Simulation summary

Compound; Symmetry; Case; Functional; Remark; Overall reaction energy, normalized per atom removed [eV]
MgF2 bulk; P42/mnm; etch reaction MgF2(s) + 2 NMe3(g) → MgF2(NMe3)2(g); HSE06-D3(BJ)//r2SCAN+rVV10; only r2SCAN+rVV10 has a lab check's verdict; 1.78
chlorinated monoclinic HfO2(-111), with 9.2 Cl per nm²; -; reaction Hf* + 4 Cl* + CH3COOH(g) → Hf vacancy + HfCl3(CH3COO)(g) + HCl(g) at a top Hf atom (originally bonded to 4 O and 3 Cl), 1.31 nm² cell; RPBE//r2SCAN+rVV10; "r2SCAN+rVV10 missed its lab check on which materials etch; includes the strain of a crowded layer; may include a rearrangement of the surface"; -2.27
CuCl2 bulk; C2/m; etch reaction CuCl2(s) + 2 CH3COOH(g) → Cu(CH3COO)2(g) + 2 HCl(g); RPBE//r2SCAN+rVV10; only r2SCAN+rVV10 has a lab check's verdict; 1.00
CdF2 bulk; Fm-3m; etch reaction CdF2(s) + HCOOH(g) → CdF(HCOO)(g) + HF(g); HSE06-D3(BJ)//r2SCAN+rVV10; only r2SCAN+rVV10 has a lab check's verdict; 2.61
β-ZrF4(100) slab with one ZrF4 unit added; -; reaction Zr* + 4 F* + Htfac(g) → ZrF3(tfac)(g) + HF(g) (tfac = trifluoroacetylacetonate) at the added Zr atom (originally bonded to 6 F), simulation cell with a 1.54 nm² cross-section parallel to the surface; ωB97M-V//r2SCAN+rVV10; r2SCAN+rVV10 missed its lab check on which materials etch; 1.85
FeCl2 bulk; C2/m; etch reaction FeCl2(s) + 2 Hhfac(g) → Fe(hfac)2(g) + 2 HCl(g); r2SCAN+rVV10; -; 1.20
SnF4 bulk; I4/mmm; etch reaction SnF4(s) + 3 Htfac(g) → SnF(tfac)3(g) + 3 HF(g) (tfac = trifluoroacetylacetonate); ωB97M-V//r2SCAN+rVV10; only r2SCAN+rVV10 has a lab check's verdict; 1.40
MnCl2(10-14) slab; -; reaction Mn* + 2 Cl* + HBr(g) → Mn vacancy + MnClBr(g) + HCl(g) at a top Mn atom (originally bonded to 5 Cl), simulation cell with a 1.58 nm² cross-section parallel to the surface; RPBE//r2SCAN+rVV10; r2SCAN+rVV10 missed its lab check on which materials etch; 0.96
fivefold site of GaF3(01-12); -; reaction Ga* + 3 F* + 2 NH3(g) → Ga vacancy + GaF(NH2)2(g) + 2 HF(g) at a top Ga atom (originally bonded to 5 F), simulation cell with a 2.01 nm² cross-section parallel to the surface; ωB97M-V//r2SCAN+rVV10; r2SCAN+rVV10 missed its lab check on which materials etch; 5.20
fluorinated bixbyite In2O3(111) with 3.4 F/nm²; -; reaction In* + 3 F* + Hdmae(g) → In vacancy + InF2(dmae)(g) + HF(g) (dmae = 2-dimethylaminoethoxide) at a top In atom (originally bonded to 3 O and 3 F), simulation cell with a 1.78 nm² cross-section parallel to the surface; RPBE//r2SCAN+rVV10; r2SCAN+rVV10 missed its lab check on which materials etch; 3.38
fluorinated anatase TiO2(101), with 10.3 F per nm²; -; reaction Ti* + 4 F* + 2 SiI4(g) → Ti vacancy + TiF2I2(g) + 2 SiFI3(g) at a top Ti atom (originally bonded to 4 O and 2 F), 1.16 nm² cell; r2SCAN+rVV10; this method missed its lab check on which materials etch; 3.08
fluorinated (-111) facet of m-HfO2 carrying 18.3 F per square nanometre; -; "reaction Hf* + 4 F* + 2 SiCl4(g) → Hf vacancy + HfF2Cl2(g) + 2 SiFCl3(g) at a top Hf atom (originally bonded to 6 F; already out on the surface, 6.3 Å from its lattice site), rebuilt surface, 1.31 nm² simulation cell"; r2SCAN+rVV10; "this method missed its lab check on which materials etch; the surface has many rebuilt forms, and lower ones may exist; the surface is metastable, as it has a lower form"; 1.88
HfF4(100) with a single HfF4 unit added; -; reaction Hf* + 4 F* + 4 SiI4(g) → HfI4(g) + 4 SiFI3(g) at the added Hf atom (originally bonded to 6 F), simulation cell with a 1.52 nm² cross-section parallel to the surface; HSE06-D3(BJ)//r2SCAN+rVV10; r2SCAN+rVV10 missed its lab check on which materials etch; 1.02
CuCl bulk; F-43m; etch reaction CuCl(s) + H2O(g) → Cu(OH)(g) + HCl(g); HSE06-D3(BJ)//r2SCAN+rVV10; only r2SCAN+rVV10 has a lab check's verdict; 3.98
Al2O3 bulk; R-3c; etch reaction 1/2 Al2O3(s) + 3 CH3SH(g) → Al(SCH3)3(g) + 1.5 H2O(g); rev-vdW-DF2//r2SCAN+rVV10; only r2SCAN+rVV10 has a lab check's verdict; 2.87
NiCl2(10-14) with one added NiCl2 unit; -; reaction Ni* + 2 Cl* + DME(g) → NiCl2(DME)(g) (DME = 1,2-dimethoxyethane) at the added Ni atom (originally bonded to 4 Cl), 1.44 nm² cell; RPBE//r2SCAN+rVV10; "not checked against measurements; its electronic state is in doubt"; -0.13